triclinic lanthanum diarsenide (P1̄, triclinic) was studied in r²SCAN, where its net magnetic moment equals 0.00 μB per atom. Within r²SCAN, trigonal LiEu₂N (P3̄m1, trigonal) is found to have a density of 5.46 g/cm³, an energy above competing phases of 23 meV/atom, a cohesive energy of 3.34 eV/atom and a states at Fermi level of 0.76 per eV per atom.